DFT results

Formula; System; Theory; Remark; Result
amorphous In-Ga-Zn oxide (In:Ga:Zn = 1:1:4); "O atom (bonded to 1 Ga and 2 Zn; 2.89 Å from the defect) at an O vacancy holding two H (charge +2; as one H on metal and a hydroxyl; the missing O was bonded to 1 In, 1 Ga and 2 Zn; nearest metals Ga at 1.9 Å, Zn at 2.0 Å, In at 2.6 Å, Ga at 3.3 Å and Zn at 3.5 Å)"; r²SCAN; "not checked against measurements; a learned potential made the glass; the structure isn't a minimum in HSE06; without the cell's charged background, about 0.2 eV higher per unit of positive charge; with the core hole its sign may differ"; "O 1s XPS binding energy shift (initial-state approximation) referenced to the mean of all O sites in the defect-free film 0.09 eV; O 1s BE shift (initial state only, same atom, defective minus pristine) 0.04 eV"
amorphous Ga-Zn mixed oxide with a molar Ga-to-Zn ratio of 5:1; "O atom (bonded to 2 Ga and 1 Zn; 3.90 Å from the defect) at interstitial H (charge -1; as a hydroxyl; nearest metals Ga at 2.3 Å, Zn at 2.4 Å, Ga at 2.6 Å, Ga at 3.1 Å and Zn at 3.2 Å)"; r²SCAN; "not checked against measurements; a learned potential made the glass; metals trap two of the electrons; without the cell's charged background, about 0.2 eV higher per unit of positive charge; with the core hole its sign may differ"; "O 1s XPS binding energy shift (initial-state approximation) referenced to the mean of all O sites in the defect-free film -0.06 eV; O 1s BE shift (initial state only, same atom, defective minus pristine) 0.03 eV"
amorphous In-Zn mixed oxide with a molar In-to-Zn ratio of 5:1; "O atom (bonded to 4 In; 2.93 Å from the defect) at an O vacancy holding one H (charge +1; as H on metal; the missing O was bonded to 3 In; nearest metals In at 2.1 Å, In at 2.3 Å, In at 2.4 Å, Zn at 3.1 Å and In at 3.8 Å)"; r²SCAN; "not checked against measurements; a learned potential made the glass; without the cell's charged background, about 0.2 eV higher per unit of positive charge; with the core hole its sign may differ"; "O 1s XPS binding energy shift (initial-state approximation) referenced to the mean of all O sites in the defect-free film 0.46 eV; O 1s BE shift (initial state only, same atom, defective minus pristine) 0.10 eV"
amorphous indium gallium zinc oxide with an atomic ratio of In:Ga:Zn = 1:3:2; "O atom (neighbours Ga at 1.87 Å (which has 4 O), Ga at 2.05 Å (3 O), In at 2.23 Å (6 O), In at 2.23 Å (6 O); 3.35 Å from the defect) at an O vacancy holding one H (charge -1; as H on metal; the missing O was bonded to 2 Ga and 1 Zn; nearest metals Ga at 1.6 Å, Zn at 1.7 Å, Ga at 1.9 Å, Ga at 2.9 Å and Zn at 3.4 Å)"; r²SCAN; "not checked against measurements; a learned potential made the glass; it may ionize in a larger cell; metals trap two of the electrons, and in HSE06 such forms are almost never as stable as charge +1; without the cell's charged background, about 0.2 eV higher per unit of positive charge; with the core hole its sign may differ"; "O 1s XPS binding energy shift (initial-state approximation) referenced to the mean of all O sites in the defect-free film -0.12 eV; O 1s BE shift (initial state only, same atom, defective minus pristine) -0.51 eV"
amorphous indium gallium zinc oxide with an atomic ratio of In:Ga:Zn = 1:2:1; "O atom (bonded to 2 In and 1 Zn; to 3 In and 1 Zn without the defect; 2.49 Å from the defect) at an O vacancy (charge +2; the missing O was bonded to 1 In, 2 Ga and 1 Zn; nearest metals In at 2.2 Å, Ga at 2.3 Å, Ga at 2.3 Å, Zn at 2.4 Å and Ga at 3.2 Å)"; r²SCAN; "not checked against measurements; a learned potential made the glass; includes a lasting rearrangement of the glass; without the cell's charged background, about 0.2 eV higher per unit of positive charge; with the core hole its sign may differ"; "O 1s XPS binding energy shift (initial-state approximation) referenced to the mean of all O sites in the defect-free film -0.07 eV; O 1s BE shift (initial state only, same atom, defective minus pristine) 0.02 eV"
amorphous Ga-Zn mixed oxide with a molar Ga-to-Zn ratio of 1:5; "O atom (bonded to 2 Ga and 1 Zn; 3.49 Å from the defect) at an O vacancy holding one H (charge -1; as H on metal; the missing O was bonded to 1 Ga and 3 Zn; nearest metals Zn at 1.6 Å, Zn at 2.2 Å, Zn at 2.2 Å, Ga at 2.3 Å and Zn at 3.3 Å)"; r²SCAN; "not checked against measurements; a learned potential made the glass; it may ionize in a larger cell; metals trap two of the electrons, and in HSE06 such forms are almost never as stable as charge +1; without the cell's charged background, about 0.2 eV higher per unit of positive charge; with the core hole its sign may differ"; "O 1s XPS binding energy shift (initial-state approximation) referenced to the mean of all O sites in the defect-free film 0.26 eV; O 1s BE shift (initial state only, same atom, defective minus pristine) 0.25 eV"
amorphous In-Ga-Zn oxide (In:Ga:Zn = 3:2:1); "O atom (bonded to 3 Ga; 2.67 Å from the defect) at interstitial H (charge -1; as H on metal; nearest metals Ga at 1.6 Å, Zn at 1.8 Å, Ga at 2.9 Å, Ga at 3.2 Å and In at 3.4 Å)"; r²SCAN; "not checked against measurements; a learned potential made the glass; usually not the lowest form at this charge; without the cell's charged background, about 0.2 eV higher per unit of positive charge; with the core hole its sign may differ"; "O 1s XPS binding energy shift (initial-state approximation) referenced to the mean of all O sites in the defect-free film 0.15 eV; O 1s BE shift (initial state only, same atom, defective minus pristine) -0.18 eV"
amorphous In-Ga mixed oxide with a molar In-to-Ga ratio of 1:2; "O atom (bonded to 2 In and 1 Ga; 3.94 Å from the defect) at interstitial H (charge -1; as a hydroxyl; nearest metals Ga at 2.4 Å, Ga at 2.6 Å, In at 2.7 Å, Ga at 2.9 Å and In at 2.9 Å)"; r²SCAN; "not checked against measurements; a learned potential made the glass; metals trap two of the electrons, and in HSE06 such forms are almost never as stable as charge +1; includes a lasting rearrangement of the glass; without the cell's charged background, about 0.2 eV higher per unit of positive charge; with the core hole its sign may differ"; "O 1s XPS binding energy shift (initial-state approximation) referenced to the mean of all O sites in the defect-free film -0.67 eV; O 1s BE shift (initial state only, same atom, defective minus pristine) -0.08 eV"
amorphous Ga-Zn mixed oxide with a molar Ga-to-Zn ratio of 1:1; "O atom (bonded to 1 Ga and 3 Zn; 3.75 Å from the defect) at interstitial H (charge -1; as a hydroxyl; nearest metals Zn at 2.4 Å, Ga at 2.4 Å, Zn at 2.4 Å, Zn at 2.6 Å and Ga at 3.2 Å)"; r²SCAN; "not checked against measurements; a learned potential made the glass; metals trap two of the electrons; includes a lasting rearrangement of the glass; without the cell's charged background, about 0.2 eV higher per unit of positive charge; with the core hole its sign may differ"; "O 1s XPS binding energy shift (initial-state approximation) referenced to the mean of all O sites in the defect-free film -0.07 eV; O 1s BE shift (initial state only, same atom, defective minus pristine) -0.09 eV"
amorphous In-Zn mixed oxide with a molar In-to-Zn ratio of 2:1; "O atom (bonded to 2 In and 2 Zn; 3.06 Å from the defect) at interstitial H (charge +1; as a hydroxyl; nearest metals Zn at 2.4 Å, In at 2.6 Å, Zn at 2.8 Å, In at 2.9 Å and In at 2.9 Å)"; r²SCAN; "not checked against measurements; a learned potential made the glass; without the cell's charged background, about 0.2 eV higher per unit of positive charge; with the core hole its sign may differ"; "O 1s XPS binding energy shift (initial-state approximation) referenced to the mean of all O sites in the defect-free film 0.27 eV; O 1s BE shift (initial state only, same atom, defective minus pristine) 0.16 eV"
amorphous Ga-Zn mixed oxide with a molar Ga-to-Zn ratio of 1:2; "O atom (bonded to 4 Zn; 3.56 Å from the defect) at interstitial H (charge -1; as a hydroxyl; nearest metals Zn at 2.4 Å, Zn at 2.4 Å, Ga at 2.5 Å, Zn at 2.9 Å and Zn at 3.1 Å)"; r²SCAN; "not checked against measurements; a learned potential made the glass; metals trap two of the electrons, and in HSE06 such forms are almost never as stable as charge +1; includes a lasting rearrangement of the glass; without the cell's charged background, about 0.2 eV higher per unit of positive charge; with the core hole its sign may differ"; "O 1s XPS binding energy shift (initial-state approximation) referenced to the mean of all O sites in the defect-free film -0.76 eV; O 1s BE shift (initial state only, same atom, defective minus pristine) -0.06 eV"
amorphous In-Ga mixed oxide with a molar In-to-Ga ratio of 1:5; "O atom (bonded to 3 Ga; to 4 Ga without the defect; 3.40 Å from the defect) at interstitial H (charge -1; as a hydroxyl; nearest metals Ga at 2.3 Å, Ga at 2.8 Å, Ga at 2.8 Å, Ga at 2.8 Å and Ga at 3.2 Å)"; r²SCAN; "not checked against measurements; a learned potential made the glass; the structure isn't a minimum in HSE06; metals trap two of the electrons, and in HSE06 such forms are almost never as stable as charge +1; without the cell's charged background, about 0.2 eV higher per unit of positive charge; with the core hole its sign may differ"; "O 1s XPS binding energy shift (initial-state approximation) referenced to the mean of all O sites in the defect-free film -0.39 eV; O 1s BE shift (initial state only, same atom, defective minus pristine) -0.32 eV"
Al2O3 on InGaZnO4 (both amorphous); model's only O atom bonded to two Al in the amorphous Al2O3 in a stack; PBEsol on HSE06 geometries; "atoms' shifts narrowly missed their lab check; one small model of the interface"; initial-state O 1s core-level shift relative to the mean line inside amorphous Al2O3 -0.81 eV
amorphous indium gallium zinc oxide with an atomic ratio of In:Ga:Zn = 5:1:6; "O atom (bonded to 2 In, 1 Ga and 1 Zn; 2.54 Å from the defect) at an O vacancy holding one H (charge +1; as H on metal; the missing O was bonded to 3 In and 1 Ga; nearest metals Ga at 1.7 Å, In at 2.4 Å, In at 2.4 Å, In at 2.8 Å and Zn at 3.5 Å)"; r²SCAN; "not checked against measurements; a learned potential made the glass; without the cell's charged background, about 0.2 eV higher per unit of positive charge; with the core hole its sign may differ"; "O 1s XPS binding energy shift (initial-state approximation) referenced to the mean of all O sites in the defect-free film 0.12 eV; O 1s BE shift (initial state only, same atom, defective minus pristine) 0.15 eV"
amorphous In-Zn mixed oxide with a molar In-to-Zn ratio of 1:5; "O atom (bonded to 2 In and 2 Zn; 3.79 Å from the defect) at an O vacancy holding one H (charge +1; as H on metal; the missing O was bonded to 1 In and 3 Zn; nearest metals Zn at 2.0 Å, Zn at 2.2 Å, In at 2.6 Å, Zn at 2.7 Å and Zn at 3.2 Å)"; r²SCAN; "not checked against measurements; a learned potential made the glass; without the cell's charged background, about 0.2 eV higher per unit of positive charge; with the core hole its sign may differ"; "O 1s XPS binding energy shift (initial-state approximation) referenced to the mean of all O sites in the defect-free film 0.41 eV; O 1s BE shift (initial state only, same atom, defective minus pristine) 0.26 eV"
amorphous InGaZnO4; "O atom (bonded to 1 In, 1 Ga and 2 Zn; 3.83 Å from the defect) at interstitial H (charge -1; as a hydroxyl; nearest metals Ga at 2.6 Å, Ga at 2.7 Å, In at 2.9 Å, Ga at 3.0 Å and Ga at 3.4 Å)"; r²SCAN; "not checked against measurements; a learned potential made the glass; metals trap two of the electrons, and in HSE06 such forms are almost never as stable as charge +1; includes a lasting rearrangement of the glass; without the cell's charged background, about 0.2 eV higher per unit of positive charge; with the core hole its sign may differ"; "O 1s XPS binding energy shift (initial-state approximation) referenced to the mean of all O sites in the defect-free film -0.32 eV; O 1s BE shift (initial state only, same atom, defective minus pristine) -0.35 eV"
amorphous indium gallium zinc oxide with an atomic ratio of In:Ga:Zn = 2:3:1; "O atom (bonded to 1 In, 1 Ga and 2 Zn; 3.45 Å from the defect) at an O vacancy with one H 4.2 Å away (charge -1; as H on metal; the missing O was bonded to 2 In and 2 Ga; the metals nearest to the vacant site are In at 1.6 Å, Zn at 1.8 Å, Ga at 1.9 Å, Ga at 3.1 Å and Ga at 3.6 Å)"; r²SCAN; "not checked against measurements; a learned potential made the glass; it may ionize in a larger cell; metals trap two of the electrons, and in HSE06 such forms are almost never as stable as charge +1; without the cell's charged background, about 0.2 eV higher per unit of positive charge; with the core hole its sign may differ"; "O 1s XPS binding energy shift (initial-state approximation) referenced to the mean of all O sites in the defect-free film 0.29 eV; O 1s BE shift (initial state only, same atom, defective minus pristine) -0.01 eV"
amorphous In-Ga mixed oxide with a molar In-to-Ga ratio of 2:1; "O atom (bonded to 3 In and 1 Ga; 3.73 Å from the defect) at an O vacancy (charge +2; the missing O was bonded to 1 In and 2 Ga; nearest metals Ga at 2.1 Å, In at 2.2 Å, Ga at 2.6 Å, Ga at 2.8 Å and In at 3.6 Å)"; r²SCAN; "not checked against measurements; a learned potential made the glass; includes a lasting rearrangement of the glass; without the cell's charged background, about 0.2 eV higher per unit of positive charge; with the core hole its sign may differ"; "O 1s XPS binding energy shift (initial-state approximation) referenced to the mean of all O sites in the defect-free film -0.02 eV; O 1s BE shift (initial state only, same atom, defective minus pristine) 0.29 eV"
amorphous In2O3; "O atom (bonded to 4 In; 2.83 Å from the defect) at an O vacancy holding two H (charge +2; as one H on metal and a hydroxyl; the missing O was bonded to 4 In; nearest metals In at 2.0 Å, In at 2.3 Å, In at 2.4 Å, In at 2.9 Å and In at 4.0 Å)"; r²SCAN; "not checked against measurements; a learned potential made the glass; without the cell's charged background, about 0.2 eV higher per unit of positive charge; with the core hole its sign may differ"; "O 1s XPS binding energy shift (initial-state approximation) referenced to the mean of all O sites in the defect-free film -0.11 eV; O 1s BE shift (initial state only, same atom, defective minus pristine) 0.14 eV"
amorphous indium gallium zinc oxide with an atomic ratio of In:Ga:Zn = 1:1:2; "O atom (bonded to 1 Ga and 2 Zn; 2.80 Å from the defect) at an O vacancy with one H 2.2 Å away (charge -1; as H on metal; the missing O was bonded to 2 Ga and 1 Zn; the metals nearest to the vacant site are Ga at 1.6 Å, Zn at 1.7 Å, Ga at 2.7 Å, Zn at 3.1 Å and Zn at 3.2 Å)"; r²SCAN; "not checked against measurements; a learned potential made the glass; metals trap two of the electrons, and in HSE06 such forms are almost never as stable as charge +1; includes a lasting rearrangement of the glass; without the cell's charged background, about 0.2 eV higher per unit of positive charge; with the core hole its sign may differ"; "O 1s XPS binding energy shift (initial-state approximation) referenced to the mean of all O sites in the defect-free film -0.25 eV; O 1s BE shift (initial state only, same atom, defective minus pristine) -0.10 eV"
amorphous In-Zn mixed oxide with a molar In-to-Zn ratio of 1:1; "O atom (bonded to 2 In and 2 Zn; 2.97 Å from the defect) at an O vacancy (charge 0; the missing O was bonded to 1 In and 2 Zn; nearest metals In at 1.2 Å, Zn at 1.8 Å, Zn at 1.8 Å, In at 3.4 Å and Zn at 3.5 Å)"; r²SCAN; "not checked against measurements; a learned potential made the glass; with the core hole its sign may differ"; "O 1s XPS binding energy shift (initial-state approximation) referenced to the mean of all O sites in the defect-free film 0.19 eV; O 1s BE shift (initial state only, same atom, defective minus pristine) 0.12 eV"
amorphous In-Zn oxide (In:Zn = 1:3); "O atom (bonded to 1 In and 3 Zn; 3.20 Å from the defect) at an O vacancy holding one H (charge +1; as H on metal; the missing O was bonded to 4 Zn; nearest metals Zn at 1.9 Å, Zn at 2.0 Å, Zn at 2.1 Å, Zn at 2.7 Å and Zn at 3.4 Å)"; r²SCAN; "not checked against measurements; a learned potential made the glass; without the cell's charged background, about 0.2 eV higher per unit of positive charge; with the core hole its sign may differ"; "O 1s XPS binding energy shift (initial-state approximation) referenced to the mean of all O sites in the defect-free film 0.17 eV; O 1s BE shift (initial state only, same atom, defective minus pristine) 0.09 eV"
amorphous indium gallium zinc oxide with an atomic ratio of In:Ga:Zn = 3:1:1; "O atom (neighbours In at 2.09 Å (which has 6 O), In at 2.21 Å (5 O), In at 2.22 Å (6 O), Zn at 2.37 Å (5 O); 2.62 Å from the defect) at an O vacancy with one H 2.2 Å away (charge -1; as H on metal; the missing O was bonded to 2 In and 1 Zn; the metals nearest to the vacant site are In at 1.6 Å, Zn at 1.7 Å, In at 2.4 Å, Ga at 3.3 Å and In at 3.5 Å)"; r²SCAN; "not checked against measurements; a learned potential made the glass; it may ionize in a larger cell; metals trap two of the electrons, and in HSE06 such forms are almost never as stable as charge +1; without the cell's charged background, about 0.2 eV higher per unit of positive charge; with the core hole its sign may differ"; "O 1s XPS binding energy shift (initial-state approximation) referenced to the mean of all O sites in the defect-free film -0.37 eV; O 1s BE shift (initial state only, same atom, defective minus pristine) -0.34 eV"
amorphous indium gallium zinc oxide with an atomic ratio of In:Ga:Zn = 10:1:1; "O atom (bonded to 2 In and 2 Zn; 2.93 Å from the defect) at an O vacancy (charge +2; the missing O was bonded to 2 In and 2 Zn; nearest metals Zn at 2.2 Å, In at 2.3 Å, In at 2.5 Å, Zn at 2.5 Å and In at 3.4 Å)"; r²SCAN; "not checked against measurements; a learned potential made the glass; without the cell's charged background, about 0.2 eV higher per unit of positive charge; with the core hole its sign may differ"; "O 1s XPS binding energy shift (initial-state approximation) referenced to the mean of all O sites in the defect-free film -0.14 eV; O 1s BE shift (initial state only, same atom, defective minus pristine) -0.06 eV"
amorphous indium gallium zinc oxide with an atomic ratio of In:Ga:Zn = 1:4:1; "O atom (bonded to 3 Ga; 2.47 Å from the defect) at interstitial H (charge -1; as H on metal; nearest metals Ga at 1.7 Å, Zn at 1.9 Å, Ga at 2.5 Å, Ga at 2.6 Å and Ga at 3.2 Å)"; r²SCAN; "not checked against measurements; a learned potential made the glass; usually not the lowest form at this charge; without the cell's charged background, about 0.2 eV higher per unit of positive charge; with the core hole its sign may differ"; "O 1s XPS binding energy shift (initial-state approximation) referenced to the mean of all O sites in the defect-free film -0.41 eV; O 1s BE shift (initial state only, same atom, defective minus pristine) -0.50 eV"
amorphous indium gallium zinc oxide with an atomic ratio of In:Ga:Zn = 5:1:3; "O atom (bonded to 3 In and 1 Zn; 3.12 Å from the defect) at interstitial H (charge -1; as a hydroxyl; nearest metals Zn at 2.3 Å, In at 2.6 Å, Ga at 2.8 Å, In at 2.9 Å and Zn at 3.0 Å)"; r²SCAN; "not checked against measurements; a learned potential made the glass; it may ionize in a larger cell; metals trap two of the electrons, and in HSE06 such forms are almost never as stable as charge +1; without the cell's charged background, about 0.2 eV higher per unit of positive charge; with the core hole its sign may differ"; "O 1s XPS binding energy shift (initial-state approximation) referenced to the mean of all O sites in the defect-free film 0.25 eV; O 1s BE shift (initial state only, same atom, defective minus pristine) -0.05 eV"
amorphous Ga-Zn mixed oxide with a molar Ga-to-Zn ratio of 2:1; "O atom (bonded to 3 Ga; 3.93 Å from the defect) at an O vacancy (charge +2; the missing O was bonded to 2 Ga and 1 Zn; nearest metals Zn at 1.9 Å, Ga at 1.9 Å, Ga at 3.0 Å, Zn at 3.3 Å and Ga at 3.5 Å)"; r²SCAN; "not checked against measurements; a learned potential made the glass; without the cell's charged background, about 0.2 eV higher per unit of positive charge; with the core hole its sign may differ"; "O 1s XPS binding energy shift (initial-state approximation) referenced to the mean of all O sites in the defect-free film 0.17 eV; O 1s BE shift (initial state only, same atom, defective minus pristine) 0.09 eV"
amorphous indium gallium zinc oxide with an atomic ratio of In:Ga:Zn = 4:1:1; "O atom (bonded to 3 In and 1 Ga; 3.10 Å from the defect) at an O vacancy holding two H (charge +2; as one H on metal and a hydroxyl; the missing O was bonded to 3 In and 1 Zn; nearest metals In at 2.1 Å, In at 2.3 Å, Zn at 2.3 Å, In at 2.6 Å and Ga at 3.3 Å)"; r²SCAN; "not checked against measurements; a learned potential made the glass; without the cell's charged background, about 0.2 eV higher per unit of positive charge; with the core hole its sign may differ"; "O 1s XPS binding energy shift (initial-state approximation) referenced to the mean of all O sites in the defect-free film 0.51 eV; O 1s BE shift (initial state only, same atom, defective minus pristine) 0.09 eV"
a-Ga2O3; "O atom (bonded to 4 Ga; 3.41 Å from the defect) at interstitial H (charge -1; as a hydroxyl; nearest metals Ga at 2.4 Å, Ga at 2.6 Å, Ga at 2.8 Å, Ga at 2.8 Å and Ga at 2.9 Å)"; r²SCAN; "not checked against measurements; a learned potential made the glass; metals trap two of the electrons; without the cell's charged background, about 0.2 eV higher per unit of positive charge; with the core hole its sign may differ"; "O 1s XPS binding energy shift (initial-state approximation) referenced to the mean of all O sites in the defect-free film 0.28 eV; O 1s BE shift (initial state only, same atom, defective minus pristine) -0.02 eV"
amorphous indium gallium zinc oxide with an atomic ratio of In:Ga:Zn = 2:1:3; "O atom (bonded to 1 In, 1 Ga and 2 Zn; 2.79 Å from the defect) at an O vacancy holding one H (charge +1; as H on metal; the missing O was bonded to 1 In, 1 Ga and 1 Zn; nearest metals Zn at 1.9 Å, In at 2.2 Å, In at 3.0 Å, Zn at 3.1 Å and Zn at 3.1 Å)"; r²SCAN; "not checked against measurements; a learned potential made the glass; includes a lasting rearrangement of the glass; without the cell's charged background, about 0.2 eV higher per unit of positive charge; with the core hole its sign may differ"; "O 1s XPS binding energy shift (initial-state approximation) referenced to the mean of all O sites in the defect-free film 0.48 eV; O 1s BE shift (initial state only, same atom, defective minus pristine) 0.15 eV"
amorphous In-Ga mixed oxide with a molar In-to-Ga ratio of 3:1; "O atom (bonded to 4 In; to 3 In without the defect; 3.75 Å from the defect) at interstitial H (charge -1; as a hydroxyl; nearest metals Ga at 2.4 Å, In at 2.4 Å, In at 2.5 Å, In at 2.7 Å and In at 3.5 Å)"; r²SCAN; "not checked against measurements; a learned potential made the glass; metals trap two of the electrons, and in HSE06 such forms are almost never as stable as charge +1; includes a lasting rearrangement of the glass; without the cell's charged background, about 0.2 eV higher per unit of positive charge; with the core hole its sign may differ"; "O 1s XPS binding energy shift (initial-state approximation) referenced to the mean of all O sites in the defect-free film -0.20 eV; O 1s BE shift (initial state only, same atom, defective minus pristine) -0.02 eV"